Computed values

monoclinic HfO2 [P21/c, #14], complex formed by a N atom occupying an O lattice site and a Ti atom occupying a Hf lattice site / DFT (r2SCAN) / lowest energy found relative to the nearest-neighbour configuration for defects 3.84 Å apart in charge state -1 0.13 eV / lowest energy found relative to the nearest-neighbour configuration for defects 4.02 Å apart in charge state -1 0.18 eV / lowest energy found relative to the nearest-neighbour configuration for defects 4.24 Å apart in charge state -1 0.17 eV / lowest energy found relative to the nearest-neighbour configuration for defects 4.36 Å apart in charge state -1 0.18 eV / lowest energy found relative to the nearest-neighbour configuration for defects 4.45 Å apart in charge state -1 0.15 eV / lowest energy found relative to the nearest-neighbour configuration for defects 4.49 Å apart in charge state -1 0.07 eV